Computed values

| crystal | symmetry | case | theory | remark | result |
|---|---|---|---|---|---|
| beta-gallium(III) oxide | C2/m, No. 12 | O_i–O_i, ground-state configuration in each charge state | DD-r2SCAN | not checked against measurements | minimum principal component of the elastic dipole tensor, charge state -2, Fermi level at the valence band maximum (positive for expansion) 7.9 eV; P2 (principal elastic dipole components ordered P1 ≤ P2 ≤ P3, positive = expansive), q = -2, EF = E_VBM 18.8 eV; maximum eigenvalue of the elastic dipole tensor Pij for q = -2 and EF = E_VBM (positive = expansive) 28.3 eV |
| reaction CH3CHCH(a) → CH2CHCH(a) + H(a) on IrSi(011), Si termination, b < a < c axis convention | - | - | rev-vdW-DF2 | not checked against measurements | surface reaction energy ΔE, each adsorbate in its own cell -0.21 eV |
| m-hafnia | - | Si_Hf–Sn_Hf, charge state 0, C1 symmetry | DFT-r2SCAN | - | mean separation of the defect's silicon atom from 4 neighbouring oxygen atoms 1.670 Å; net spin magnetic moment 0 Bohr magnetons |
| bare ruthenium (0001) substrate compared with AlN(0001) whose uppermost Al sites are 75% NH2-capped and 25% NH3-capped | - | initial uptake of bis(ethylcyclopentadienyl)ruthenium after the inhibitor bis(dimethylamino)dimethylsilane (100 Pa; a full layer wherever it stays), partial pressure of the precursor: 10 Pa | transition-state theory on rev-vdW-DF2//r2SCAN+rVV10 (no better than guessing on published processes) | this method missed its lab check on sticking probabilities; first steps on ideal surfaces, not a film's selectivity; this approach missed its lab check on selectivity; uptake on AlN may be too low; uptake on Ru(0001) is rough | log10 uptake rate on Ru(0001) minus log10 uptake rate on AlN at 150 °C 30.3; log10 uptake rate on Ru(0001) minus log10 uptake rate on AlN at 250 °C 24.3; log10 uptake rate on Ru(0001) minus log10 uptake rate on AlN at 350 °C 20.2 |